Formula  Symmetry  Method  Magnetization M [μB per atom]
AgCuSe  #63  r²SCAN+rVV10  0.00
Ba2CdPb  #225  r2SCAN  0.00
CuCo6O7  #12  r²SCAN+U  0.00
Mn6Sn2B  #164  r2SCAN  0.00
MoN  #166  r2SCAN  0.00
TlOCl  #59  r²SCAN+rVV10  0.00
LuBiF6  #174  HSE06  0.00
AuI  P42/ncm  r²SCAN+D4  0.00